{"formula": "Mn3V2O8", "sg": "Cmce", "xc": "Meep, on r2SCAN+U with the gap of HSE06", "wire grid polariser extinction ratio (ER) at 248 nm [dB]": 22.8, "optical transmittance of the wire grid at a wavelength of 248 nm [%]": 51}
{"formula": "NiIn2GeO6", "sg": "P2_1/c", "xc": "Meep, on r2SCAN+U with the gap of HSE06", "wire grid polariser extinction ratio (ER) at 248 nm [dB]": 6.7, "optical transmittance of the wire grid at a wavelength of 248 nm [%]": 78}
{"formula": "trirutile Cr2TeO6", "xc": "Meep, on r2SCAN with the gap of HSE06", "wire grid polariser extinction ratio (ER) at 248 nm [dB]": 8.0, "optical transmittance of the wire grid at a wavelength of 248 nm [%]": 75}
{"formula": "Sr2Ca2Bi2O", "sg": "I4/mmm", "xc": "Meep, on r2SCAN with the gap of HSE06", "wire grid polariser extinction ratio (ER) at 248 nm [dB]": 32.7, "optical transmittance of the wire grid at a wavelength of 248 nm [%]": 44}
{"formula": "trirutile Ta2VO6", "xc": "Meep, on r2SCAN with the gap of HSE06", "wire grid polariser extinction ratio (ER) at 248 nm [dB]": 2.4, "optical transmittance of the wire grid at a wavelength of 248 nm [%]": 92}
{"formula": "K2V3O8 fresnoite", "xc": "Meep, on r2SCAN+U with the gap of HSE06", "wire grid polariser extinction ratio (ER) at 248 nm [dB]": 2.8, "optical transmittance of the wire grid at a wavelength of 248 nm [%]": 90}
{"formula": "NaV2O4", "sg": "Pmmn", "xc": "Meep, on r2SCAN+U with the gap of HSE06", "wire grid polariser extinction ratio (ER) at 248 nm [dB]": 7.2, "optical transmittance of the wire grid at a wavelength of 248 nm [%]": 77}
{"formula": "BiWSbO6", "sg": "C2", "xc": "Meep, on r2SCAN with the gap of HSE06", "wire grid polariser extinction ratio (ER) at 248 nm [dB]": 9.5, "optical transmittance of the wire grid at a wavelength of 248 nm [%]": 67}